| crystal | space group | case | method | remark | result | experiment |
|---|---|---|---|---|---|---|
| monoclinic VBiMgO5 | P2_1/c | - | PBEsol | - | shortest V–neighbor distance in the first coordination shell 1.692 angstrom; maximum first-shell bond length around vanadium 1.734 angstrom | - |
| HfTi2VSi4 | Pmm2 | at 4 GPa | WC | - | density of states N(E) averaged over approximately E_F ± 0.2 eV 0.545 states/eV per atom | - |
| hexagonal ordered Ge0.75Si0.25 | P6_3mc | - | PBE | - | lowest optical-branch frequency at the BZ center (negative for an imaginary mode) 50.66 1/cm | - |
| alpha-quartz SiO2 | P3221 | - | PBEsol | - | ΔE (vs. Ima2 phase) -2.81 meV/atom | - |
| monoclinic ordered Hf0.25Zr0.5Ti0.25O2 | Pm | biaxially strained by +3% in the (001) plane | PBEsol | - | cell length a 6.540 angstrom; lattice parameter b 4.061 angstrom; cell length c 9.013 angstrom; ρ 3.724 g/cm³; mean NN distance 1.941 angstrom; shortest Ti–neighbor distance in the first coordination shell 1.809 angstrom | - |
| Na9Sn4 | Cmcm | +4.5% shear strain between [010] and [001] | r²SCAN+D3(BJ) | - | theoretical E_gap 0.00 eV | - |
| NbMo | Pm-3m | - | PET-OMat-S (machine-learned potential) | - | Debye temperature Θ_D from the average sound velocity 321.1 K | Nb0.5Mo0.5 (alloy, bcc, Im-3m): Debye temperature = 380 K (calorimetric) |
| Sn2SiGeO8 | Immm | +1% biaxial strain in the (001) plane | PBE0@PBE | - | theoretical E_gap 3.33 eV | - |
| monoclinic TiSiAs2O | Cm | - | PBEsol | - | average volume per atom 17.1 Å³ per atom | - |
| tetragonal GeSc2Se2Te2 | I-4m2 | biaxially strained by +1% in the (001) plane | r²SCAN | - | cell length a 5.841 angstrom; cell length c 10.94 angstrom; ρ 5.121 g/cm³; mean NN distance 2.771 angstrom; shortest Te–neighbor distance in the first coordination shell 2.860 angstrom; maximum first-shell bond length around tellurium 2.923 angstrom | - |
| rhombohedral Ni3RuLi3O8 | R-3m | - | PBEsol | - | magnetic moment 0.23 μ_B/atom | - |
| trigonal AlGa5As5P | P3m1 | - | GFN1-xTB (tight binding) | - | lowest optical-branch frequency at the BZ center (negative for an imaginary mode) 32.54 1/cm | - |
| rhombohedral AlGaO3 | R3m | biaxially strained by +0.8% in the (11-20) plane | PBEsol | - | strain along the (11-20) plane normal -0.672 % | - |
| trigonal Bi2Se | P-3m1 | +3.6% axial strain in the [11-20] direction | GFN1-xTB (tight binding) | doubtful: it relaxed to a cell whose proportions differ from the given one's by over 8% | average volume per atom 28.6 Å³ per atom | - |
| trigonal TiSiC2 | P3m1 | at a pressure of 3 GPa | r²SCANh | - | theoretical smallest direct gap 2.242 eV | - |
| Cd2NF | R-3m | +1.5% uniaxial strain along [0001] | PBEsol | - | cell length a 3.424 angstrom; cell length c 16.78 angstrom; ρ 7.538 g/cm³; mean NN distance 2.365 angstrom; shortest F–neighbor distance in the first coordination shell 2.553 angstrom; maximum first-shell bond length around fluorine 2.553 angstrom | - |